* Si(110), with one H on each top Si atom, band of the Si-H stretch of SiH bonded to three Si (the lower in wavenumber of 2 such; one mode per cell) at the reacting site after the step Si-H* + SiMe3(NMe2) → Si-SiMe3* + HNMe2, 1.3 nm² cell: r2SCAN+rVV10 (remark: not checked against measurements; this method's intensities are noisy on Si and Ge, and weak ones by twofold or more; the product may have lower forms) surface-normal component of the infrared intensity per cell 6.4 km/mol
* α-cristobalite SiO2(101) with 4.9 OCH3 per nm², band of the symmetric C-H stretch of CH3 bonded to O (8 modes per cell), 1.6 nm² cell: r2SCAN+rVV10 (remark: not checked against measurements) surface-normal component of the infrared intensity per cell 130 km/mol